Computed values

ordered Hf0.5Zr0.5O2 in Pc, neutral missing Hf atom, 24-atom supercell by r2SCAN meta-GGA → mean radial shift ⟨Δr⟩ of the defect's first neighbours (negative if inward) 0.211 angstrom, greatest distance moved by any host atom 0.908 angstrom
Hf1 Si1 Te1 in P4/nmm, neutral missing Te atom, 24-atom supercell by r2SCAN+D3(BJ) → mean radial shift ⟨Δr⟩ of the defect's first neighbours (negative if inward) 0.036 angstrom, greatest distance moved by any host atom 0.038 angstrom
Bi2 In1 Sb1 Te6 in Cm, neutral missing Te atom (site 1 of 6), 30-atom supercell by PBE+D3(BJ) → mean radial shift ⟨Δr⟩ of the defect's first neighbours (negative if inward) 0.292 angstrom, greatest distance moved by any host atom 0.298 angstrom
Nb1 S2 Se2 W1 in P3m1, neutral S on the Se site (next to 3 W), 24-atom supercell by PBE+D3(BJ) → mean radial shift ⟨Δr⟩ of the defect's first neighbours (negative if inward) -0.025 angstrom, greatest distance moved by any host atom 0.025 angstrom
As1 Ba1 P1 Pd2 in P4/mmm, neutral Pd on the P site, 30-atom supercell by DFT (PBEsol) → mean radial shift ⟨Δr⟩ of the defect's first neighbours (negative if inward) -0.040 angstrom, greatest distance moved by any host atom 0.368 angstrom
MgZn5O6 in Cm, neutral Zn vacancy (site 4 of 5), 24-atom cell by DFT (PBE) → mean radial shift ⟨Δr⟩ of the defect's first neighbours (negative if inward) 0.175 angstrom, greatest distance moved by any host atom 0.195 angstrom
ordered WS1.5Se0.5 in Pmn21, neutral missing S atom (site 2 of 3), 24-atom supercell by PBE+D3(BJ) → mean radial shift ⟨Δr⟩ of the defect's first neighbours (negative if inward) -0.042 angstrom, greatest distance moved by any host atom 0.064 angstrom
monoclinic LaTaO4 in P21/c, neutral O vacancy (site 4 of 4), 24-atom cell by DFT (PBEsol) → mean radial shift ⟨Δr⟩ of the defect's first neighbours (negative if inward) 0.026 angstrom, greatest distance moved by any host atom 0.119 angstrom
AuCu2Sn in Amm2, neutral Sn vacancy (site 2 of 2), 32-atom cell by DFT (PBE) → mean radial shift ⟨Δr⟩ of the defect's first neighbours (negative if inward) -0.261 angstrom, greatest distance moved by any host atom 1.610 angstrom
Hf1 Sc1 Si1 in P63/mmc, neutral missing Sc atom, 36-atom supercell by DFT (PBEsol) → mean radial shift ⟨Δr⟩ of the defect's first neighbours (negative if inward) -0.165 angstrom, greatest distance moved by any host atom 0.316 angstrom
Hg2 S2 Se1 Zn1 in P3m1, neutral missing Se atom, 24-atom supercell by DFT (PBE) → mean radial shift ⟨Δr⟩ of the defect's first neighbours (negative if inward) -0.337 angstrom, greatest distance moved by any host atom 0.619 angstrom
Pb5S4Te in I4/m, neutral Te-on-S antisite, 30-atom cell by DFT (PBEsol) → mean radial shift ⟨Δr⟩ of the defect's first neighbours (negative if inward) 0.151 angstrom, greatest distance moved by any host atom 0.198 angstrom
N4 Nb1 Zr3 in Cmmm, neutral missing N atom (next to 1 Nb and 5 Zr), 32-atom supercell by DFT (PBEsol) → mean radial shift ⟨Δr⟩ of the defect's first neighbours (negative if inward) 0.052 angstrom, greatest distance moved by any host atom 0.079 angstrom
Cd1 Cl1 I2 Mg2 P1 in P4/mmm, neutral missing Cl atom, 28-atom supercell by DFT (PBE) → mean radial shift ⟨Δr⟩ of the defect's first neighbours (negative if inward) 0.349 angstrom, greatest distance moved by any host atom 0.349 angstrom
Al1 Ga4 In2 P7 in Imm2, neutral missing Ga atom (site 1 of 4), 28-atom supercell by DFT (PBEsol) → mean radial shift ⟨Δr⟩ of the defect's first neighbours (negative if inward) -0.135 angstrom, greatest distance moved by any host atom 0.165 angstrom
ordered Sn0.5Ge0.25Si0.25 in P-4m2, neutral missing Si atom, 32-atom supercell by r2SCAN meta-GGA → mean radial shift ⟨Δr⟩ of the defect's first neighbours (negative if inward) -0.463 angstrom, greatest distance moved by any host atom 0.473 angstrom